GGA-PBEsol gives Ag2InAlS2Se2 [C2] a bulk modulus of 62 GPa.
r²SCAN predicts that tetragonal Cr2Tl [#139] has a lattice constant a of 3.053 Å, a lattice constant c of 9.591 Å, a density of 11.46 g/cm³ and a mean distance to the nearest neighbour of 2.552 Å.
r²SCAN gives BaMg2Cu2 [Fmmm] a lattice constant a of 6.239 Å, a lattice constant b of 6.245 Å, a lattice constant c of 12.11 Å, a density of 4.406 g/cm³, a mean distance to the nearest neighbour of 2.842 Å and a mean distance from Ba to its 16 nearest neighbours of 3.565 Å.
PET-OMAD-S (machine-learned potential) gives tetragonal V2MoAu [#123] a lowest optical phonon at the zone centre (negative if imaginary) of 121.1 cm⁻¹.
PET-OMAD-S (machine-learned potential) gives trigonal Hg2Zn4S3Se3 [#156] a shear modulus (Hill average) of 23.27 GPa, a Young's modulus (Hill average) of 62.13 GPa, an elastic constant C11 of 93.06 GPa, an elastic constant C12 of 49.65 GPa, an elastic constant C13 of 41.29 GPa and an elastic constant C33 of 115.6 GPa.
CAM-B3LYP predicts that monoclinic InBiSb2O6 [#7] has a calculated band gap of 6.35 eV.
r²SCAN+rVV10 gives monoclinic SnWS4 [#10] a lowest optical phonon at the zone centre (negative if imaginary) of -40.22 cm⁻¹.
r²SCAN+D3(BJ) gives tetragonal Hf3Te2 [#139] a volume of 24.7 Å³ per atom.
r²SCAN gives GaBAs2 [P3m1] (+2.4% biaxial strain in the (0001) plane) an energy relative to the unstrained cell of 13.73 meV/atom and a mean in-plane stress, positive in tension of 4.822 GPa.
r²SCAN+rVV10 predicts that cubic Pb2CdTeO6 [#225] (remark: doubtful: it includes the strain energy of another functional's geometry) has a formation energy of -1.34 eV per atom.
MACE-MPA-0 (machine-learned potential) predicts that cubic Ir3PtSn8 [#221] has a transverse speed of sound in a polycrystal of 1.647 km/s and an elastic Debye temperature of 196.5 K.
PET-OMAD-S (machine-learned potential) predicts that trigonal InAl5As3Sb3 [#156] has a lowest optical phonon at the zone centre (negative if imaginary) of 31.75 cm⁻¹, a mean lattice thermal conductivity at 300 K of 17.61 W/(m K), a lattice thermal conductivity across the c axis at 300 K of 20.31 W/(m K), a lattice thermal conductivity along the c axis at 300 K of 12.21 W/(m K) and a mean lattice thermal conductivity at 300 K with a single isotope of each element of 17.77 W/(m K).
r²SCAN gives tetragonal Na2MgGeTe4 [#121] a volume of 30.1 Å³ per atom.
HSE06+BSE gives rhombohedral MgB2GeO6 [#148] (ε_biax = +4.5% in the (11-20) plane, all other strains zero) a binding energy of the lowest direct exciton of 0.703 eV, an energy of the lowest bright exciton of 5.208 eV and a refractive index at 589 nm with excitons of 1.856.
WC predicts that tetragonal Be2ZnCdSe4 [#82] has a calculated smallest direct gap of 2.021 eV.
r²SCAN predicts that tetragonal Ga2Te5 [#87] (+2.4% [001] uniaxial strain) has an energy relative to the unstrained cell of 3.460 meV/atom and a uniaxial stress, positive in tension of 1.415 GPa.
r²SCAN gives triclinic Cd4Al3GaAs4O4 [#1] a lowest optical phonon at the zone centre (negative if imaginary) of 53.45 cm⁻¹.
Experimentally, KCN (cubic, Fm-3m) has a refractive index of 1.41 (at 589 nm). DFT-LDA gives orthorhombic KCN [#62] a mean electronic relative permittivity of 1.584 and a long-wavelength refractive index (mean over directions) of 1.259.
HSE predicts that Sc2CSe [P63/mmc] (on the lattice of Y2CSe) has a calculated smallest direct gap of 1.613 eV.
HSE gives cubic V3Re [#225] a density of states within about 0.2 eV of the Fermi level of 0.817 states/eV per atom and a mean Fermi velocity of 5.332 10⁵ m/s.
HSE gives triclinic SnPbW2S8 [#1] (remark: doubtful: it includes the strain energy of another functional's geometry) a formation energy of -0.21 eV per atom.
r²SCAN predicts that monoclinic CsVBr6 [#12] (remark: without LO-TO splitting) has a highest zone-center phonon frequency of 228 cm⁻¹.
MS0 predicts that CuPt-ordered GaP0.5As0.5 [#160] ((0001) biaxial strain, ε = +0.5%) has a volume of 21.7 Å³ per atom.
PBEsol+DMFT predicts that Zr3Ti2Cu [P4/mmm] has a largest lasting moment of a d shell in the paramagnet of 0.177 μB, a largest instantaneous moment of a d shell of 1.655 μB and a mass enhancement of the quasiparticles of 1.091.